DFT results

## slab of GaN(0001) passivated with OH on ¾ of its uppermost Ga atoms and H2O on the remaining ¼, after one-for-one replacement of OH by Br to a coverage of 5.7 Br/nm², removal of one surface atom as GaBr3(g), 1.05 nm² supercell
RPBE//r2SCAN+rVV10 results
remark: not checked against measurements; a rebuilt layer, which a real surface needn't reach; an upper bound; the polar slab has an unscreened field; the starting surface has a lower form
E_removal (easiest site found, any ligands from the surface): 1.61 eV

## rearranged form of bare monoclinic HfO2(001), after adsorbing 17.1 HF per nm², removal of one surface atom as H2O(g), 1.05 nm² cell
RPBE//r2SCAN+rVV10 results
remark: not checked against measurements; a rebuilt layer, which a real surface needn't reach; an upper bound
E_removal (easiest site found, any ligands from the surface): 0.42 eV

## clean RuAl(110) surface after uptake of 12.0 N atoms/nm², removal of one surface atom as Ru(g), 1.00 nm² supercell
RPBE//r2SCAN+rVV10 results
remark: not checked against measurements; a rebuilt layer, which a real surface needn't reach; an upper bound; r2SCAN+rVV10's magnetism here may be an artefact
E_removal (easiest site found, any ligands from the surface): 6.45 eV

## copper (110) surface, bare before adsorption, with 11.2 × 10¹⁴ N atoms/cm² adsorbed, removal of one surface atom as Cu(g), 0.72 nm² supercell
r2SCAN+rVV10 results
remark: not checked against measurements; a rebuilt layer, which a real surface needn't reach; an upper bound
E_removal (easiest site found, any ligands from the surface): 4.48 eV

## Si0.5Ge0.5(100)-(2×1), with one Cl on each dimer atom, removal of one surface atom as SiCl(g), 1.23 nm² cell
r2SCAN+rVV10 results
remark: not checked against measurements; an upper bound; one random arrangement of the alloy
E_removal (easiest site found, any ligands from the surface): 5.52 eV

## germanium (100) surface, initially bare with p(2×2) buckled dimers, with 9.4 × 10¹⁴ F atoms/cm² adsorbed, removal of one surface atom as GeF2(g), 1.28 nm² supercell
rev-vdW-DF2//r2SCAN+rVV10 results
remark: not checked against measurements; a rebuilt layer, which a real surface needn't reach; an upper bound
E_removal (easiest site found, any ligands from the surface): 1.27 eV

## rearranged form of amorphous InGaZnO4 with OH, after replacing 5.2 OH per nm² by Cl, removal of one surface atom as InCl3(g), 1.16 nm² cell
HSE06//r2SCAN+rVV10 results
remark: not checked against measurements; a rebuilt layer, which a real surface needn't reach; an upper bound; one patch of a glass that a learned potential made
E_removal (easiest site found, any ligands from the surface): 4.87 eV

## HCl-dosed m-ZrO2(-111), initially clean, at an uptake of 5.3 HCl nm⁻², removal of one surface atom as H2O(g), 1.33 nm² supercell
r2SCAN+rVV10 results
remark: not checked against measurements; a rebuilt layer, which a real surface needn't reach; an upper bound
E_removal (easiest site found, any ligands from the surface): 1.48 eV

## clean TiN(100) surface after uptake of 1.4 Cl atoms/nm², removal of one surface atom as TiCl(g), 0.71 nm² supercell
rev-vdW-DF2//r2SCAN+rVV10 results
remark: not checked against measurements; an upper bound
E_removal (easiest site found, any ligands from the surface): 8.17 eV

## initially bare α-MoO3(010), after adsorbing 3.1 HF per nm², removal of one surface atom as H2O(g), 1.29 nm² cell
rev-vdW-DF2//r2SCAN+rVV10 results
remark: not checked against measurements; an upper bound; the slab may be too thin
E_removal (easiest site found, any ligands from the surface): 1.09 eV

## initially bare wurtzite ZnO(10-10), after adsorbing 6.0 HBr per nm², removal of one surface atom as H2O(g), 1.34 nm² cell
r2SCAN+rVV10 results
remark: not checked against measurements; a rebuilt layer, which a real surface needn't reach; an upper bound
E_removal (easiest site found, any ligands from the surface): 1.28 eV

## Si(110), with one H on each top Si atom, after adsorbing 2.4 HF per nm², removal of one surface atom as SiF3(g), 1.25 nm² cell
HSE06//r2SCAN+rVV10 results
remark: not checked against measurements; a rebuilt layer, which a real surface needn't reach; an upper bound
E_removal (easiest site found, any ligands from the surface): 2.91 eV

## rearranged F-containing amorphous Al2O3 after adsorption of 5.4 HF/nm², removal of one surface atom as AlF3(g), 1.11 nm² supercell
RPBE//r2SCAN+rVV10 results
remark: not checked against measurements; a rebuilt layer, which a real surface needn't reach; an upper bound; one patch of a glass that a learned potential made
E_removal (easiest site found, any ligands from the surface): 1.93 eV

## initially bare NiAl(110), after adsorbing 13.0 Cl per nm², removal of one surface atom as Ni(g), 0.92 nm² cell
r2SCAN+rVV10 results
remark: not checked against measurements; a rebuilt layer, which a real surface needn't reach; an upper bound; r2SCAN+rVV10's magnetism here may be an artefact
E_removal (easiest site found, any ligands from the surface): 5.09 eV

## initially bare AlN(10-10) with 6.5 N per nm² removed and 3 F put in place of each, removal of one surface atom as AlF3(g), 0.93 nm² supercell
rev-vdW-DF2//r2SCAN+rVV10 results
remark: not checked against measurements; a rebuilt layer, which a real surface needn't reach; an upper bound
E_removal (easiest site found, any ligands from the surface): 2.80 eV

## Ru(0001), with a quarter layer of O in hcp hollows (2×2), after adsorbing 23.8 F per nm², removal of one surface atom as RuF3(g), 1.01 nm² cell
rev-vdW-DF2//r2SCAN+rVV10 results
remark: not checked against measurements; a rebuilt layer, which a real surface needn't reach; an upper bound
E_removal (easiest site found, any ligands from the surface): 3.72 eV

## Cl-substituted β-Ga2O3(010) (rearranged, initially clean, 2.9 O replaced per nm², 2 Cl per replaced O), removal of one surface atom as GaCl3(g), 1.37 nm² supercell
r2SCAN+rVV10 results
remark: not checked against measurements; a rebuilt layer, which a real surface needn't reach; an upper bound
E_removal (easiest site found, any ligands from the surface): 3.81 eV

## Cl-substituted anatase TiO2(101), with 2.6 O/nm² of the initially bare surface replaced by 2 Cl per O, removal of one surface atom as TiCl4(g), 1.16 nm² supercell
rev-vdW-DF2//r2SCAN+rVV10 results
remark: not checked against measurements; an upper bound
E_removal (easiest site found, any ligands from the surface): 5.36 eV

## (101) surface of α-cristobalite SiO2 with 4.9 single silanols per nm², after replacing 4.9 OH per nm² with F, removal of one surface atom as SiF4(g), 1.63 nm² supercell
r2SCAN+rVV10 results
remark: not checked against measurements; an upper bound
E_removal (easiest site found, any ligands from the surface): 11.68 eV

## initially bare NiSi(010), in the setting Pnma, whose b is the shortest axis, after adsorbing 7.1 Cl per nm², removal of one surface atom as Ni(g), 1.13 nm² cell
rev-vdW-DF2//r2SCAN+rVV10 results
remark: not checked against measurements; a rebuilt layer, which a real surface needn't reach; an upper bound; the starting surface has a lower form
E_removal (easiest site found, any ligands from the surface): 5.60 eV

## initially clean cubic TaN(100) after adsorption of 5.2 Cl atoms per nm², removal of one surface atom as TaCl(g), 0.77 nm² supercell
r2SCAN+rVV10 results
remark: not checked against measurements; an upper bound; r2SCAN+rVV10's magnetism here may be an artefact; the starting surface has a lower form
E_removal (easiest site found, any ligands from the surface): 8.38 eV

## initially bare Mo(110), after adsorbing 14.3 F per nm², removal of one surface atom as Mo(g), 0.84 nm² cell
r2SCAN+rVV10 results
remark: not checked against measurements; an upper bound
E_removal (easiest site found, any ligands from the surface): 6.65 eV

## F-substituted β-Si3N4(0001) (rearranged, initially clean, 4.0 N replaced per nm², 3 F per replaced N), removal of one surface atom as SiF4(g), 1.50 nm² supercell
r2SCAN+rVV10 results
remark: not checked against measurements; a rebuilt layer, which a real surface needn't reach; an upper bound
E_removal (easiest site found, any ligands from the surface): 6.44 eV

## initially clean rutile SnO2(110) with 3.1 O atoms per nm² each replaced by 2 Cl atoms, removal of one surface atom as SnCl4(g), 1.29 nm² supercell
HSE06//r2SCAN+rVV10 results
remark: not checked against measurements; an upper bound; sensitive to the slab's thickness
E_removal (easiest site found, any ligands from the surface): 3.36 eV

## (111)-oriented bixbyite-phase In2O3 with HBr adsorbed on its previously bare surface at an areal density of 5.1 nm⁻², removal of one surface atom as InBr3(g), 1.78 nm² supercell
HSE06//r2SCAN+rVV10 results
remark: not checked against measurements; a rebuilt layer, which a real surface needn't reach; an upper bound
E_removal (easiest site found, any ligands from the surface): 1.67 eV

## initially bare (100)-oriented MgO after a surface uptake of 5.7 × 10¹⁴ HBr/cm², removal of one surface atom as MgBr2(g), 1.41 nm² supercell
rev-vdW-DF2//r2SCAN+rVV10 results
remark: not checked against measurements; a rebuilt layer, which a real surface needn't reach; an upper bound
E_removal (easiest site found, any ligands from the surface): 2.47 eV

## rearranged form of bare C54-TiSi2(001), after adsorbing 15.3 Cl per nm², removal of one surface atom as TiCl4(g), 1.57 nm² cell
rev-vdW-DF2//r2SCAN+rVV10 results
remark: not checked against measurements; a rebuilt layer, which a real surface needn't reach; an upper bound
E_removal (easiest site found, any ligands from the surface): 0.49 eV

## rearranged OH-bearing amorphous Ta2O5 surface at an adsorbed HF coverage of 4.7 nm⁻², removal of one surface atom as TaF5(g), 1.27 nm² supercell
RPBE//r2SCAN+rVV10 results
remark: not checked against measurements; a rebuilt layer, which a real surface needn't reach; an upper bound; one patch of a glass that a learned potential made
E_removal (easiest site found, any ligands from the surface): 2.83 eV

## initially bare Al(110), after adsorbing 13.3 Br per nm², removal of one surface atom as AlBr3(g), 0.90 nm² cell
RPBE//r2SCAN+rVV10 results
remark: not checked against measurements; a rebuilt layer, which a real surface needn't reach; an upper bound
E_removal (easiest site found, any ligands from the surface): -0.32 eV

## 4H-SiC(0001), with one OH on each top Si atom, after replacing 6.1 OH per nm² by F, removal of one surface atom as CF4(g), 0.98 nm² cell
r2SCAN+rVV10 results
remark: not checked against measurements; an upper bound; on the hexagonally stacked one of this polytype's two terraces; the starting surface has a lower form
E_removal (easiest site found, any ligands from the surface): 16.84 eV

## 1L-MoS2 after adsorption of 11.5 Cl/nm², removal of one surface atom as SCl2(g), 1.40 nm² supercell
r2SCAN+rVV10 results
remark: not checked against measurements; a rebuilt layer, which a real surface needn't reach; an upper bound
E_removal (easiest site found, any ligands from the surface): 1.59 eV